First-principles data

| compound | case | method | remark | stable charge state q at EF = EV (amorphous InGaZnO4) [e] | q at EF = E_CBM of amorphous InGaZnO4 [e] |
|---|---|---|---|---|---|
| V_O + S near the interface of a-SiO2 on a-InGaZnO4 | within non-crystalline InGaZnO4, 0.8 Å from interface no. 1 | HISS | one site in one model; shallow levels aren't counted; includes a wider rearrangement of the stack | 4 | 0.00 |